- SrMgS2O8 (space group P-3m1): GGA-PBEsol elastic constant C33 93.25 GPa, elastic constant C44 38.51 GPa, Poisson's ratio (Hill average) 0.278, longitudinal speed of sound in a polycrystal 6.180 km/s, transverse speed of sound in a polycrystal 3.428 km/s, elastic Debye temperature 482.4 K